PBEsol at r2SCAN's lattice predicts that Zr on Al's site next to interstitial N in wurtzite AlN [P63mc] (charge +1, C1 but nearly Cs symmetry) (remark: the structure changed as it relaxed) has a N-N bond distance at the defect site of 1.356 Å.